Simulation summary

- Si(100)-(2×1), with one H on each dimer atom versus amorphous Si3N4 with 4.3 NH2 and 4.3 NH per nm², initial uptake of SiH2I2 with no inhibitor, precursor at 10 Pa: transition-state theory on rev-vdW-DF2//r²SCAN+rVV10 (no better than guessing on published processes) (remark: this method missed its lab check on sticking probabilities; first steps on ideal surfaces, not a film's selectivity; one patch of a glass that a learned potential made; the limits are for a further step that takes 1 s or no time; the slab has a lower form; this approach missed its lab check on selectivity; uptake on H-terminated Si is rough) decadic logarithm of the rate of uptake on H-terminated Si normalised to that on Si3N4 (lower bound, 250 °C) -13.1, decadic logarithm of the rate of uptake on H-terminated Si normalised to that on Si3N4 (lower bound, 400 °C) -9.7, decadic logarithm of the rate of uptake on H-terminated Si normalised to that on Si3N4 (lower bound, 550 °C) -7.6, upper limit on the base-10 logarithm of the ratio of precursor uptake rates on hydrogen-passivated silicon versus Si3N4 at 250 °C -11.4, upper limit on the base-10 logarithm of the ratio of precursor uptake rates on hydrogen-passivated silicon versus Si3N4 at 400 °C -8.3, upper limit on the base-10 logarithm of the ratio of precursor uptake rates on hydrogen-passivated silicon versus Si3N4 at 550 °C -6.4